Calculated properties

Task: estimate the HSE06 hybrid DFT result for a Be substitutional on Hf in HfSiO₄ (I4₁/amd) (remark: the host's gap may be too narrow).
Answer: transition level ε(0/+2) measured from the VBM 1.12 eV, transition level ε(0/+2) measured down from the CBM 6.13 eV, transition level ε(-2/0) measured from the VBM 1.56 eV and transition level ε(-2/0) measured down from the CBM 5.68 eV

Task: estimate the HSE06 hybrid DFT result for complex of Re_Mo and a nearby H adatom in unsupported monolayer 2H-MoSe₂ (remark: the same atoms are lower as another defect; a charge is only barely stable; such values missed their lab check).
Answer: transition level ε(+1/+2) measured from the VBM 0.13 eV, transition level ε(+1/+2) measured down from the CBM 1.84 eV and ε(+2/+1) − E_vac -5.59 eV